[PBEsol ΔSCF on r²SCAN+rVV10 geometries] α-cristobalite SiO2(101) slab with single (Q3) silanols at a coverage of 4.9 nm⁻², O atom (in C6H21HfN3O4Ta; bonded to Ta and Hf) of the adsorbed product of the step Ta-O-H* + Hf(NMe2)4 → Ta-O-Hf(NMe2)3* + HNMe2 (earlier: TaCl5 binds at O-H and loses Cl as HCl, then H2O replaces the grafted group's Cl with OH, releasing HCl (four times)), surface concentration Γ = 0.61 nm⁻² (remark: its lab check passed, but had no case like this; the product may have lower forms): core-level O 1s binding energy (from the vacuum level of the adsorbate-free surface, calibrated to one measured line) = 536.35 eV, core-level O 1s binding-energy shift (relative to the substrate's own line) = -1.59 eV
[PBEsol ΔSCF on r²SCAN+rVV10 geometries] hydroxylated monoclinic HfO2(-111), with 2.3 terminal OH and 2.3 bridging OH per nm², surface O atom (bonded to H and 2 Hf, and to Hf of the adsorbate; donating an H bond to O; 0.5 Å below the adsorbate-free surface's top heavy atom) beside intact adsorbed Hf(MeCp)2Me(OMe), coverage 0.76 per nm² (remark: its lab check passed, but had no case like this): core-level O 1s binding energy (from the vacuum level of the adsorbate-free surface, calibrated to one measured line) = 536.15 eV, core-level O 1s binding-energy shift (relative to the substrate's own line) = 0.81 eV
[r²SCAN ΔSCF on r²SCAN+rVV10 geometries] a-Al2O3 (7.2 OH/nm²), O atom (bonded to S, and to Al of the surface) of intact adsorbed MeSO3H, surface concentration Γ = 0.90 nm⁻² (remark: its lab check passed, but had no case like this; one small patch, and a learned potential made the glass; the surface is metastable, as it has a lower form; at best metastable, as a reacted form is lower): core-level O 1s binding energy (from the vacuum level of the adsorbate-free surface, calibrated to one measured line) = 538.14 eV, core-level O 1s binding-energy shift (relative to the substrate's own line) = 2.11 eV, initial-state part of the O 1s shift (relative to the substrate's own line) = 1.59 eV, final-state (screening) part of the O 1s shift (relative to the substrate's own line) = 0.52 eV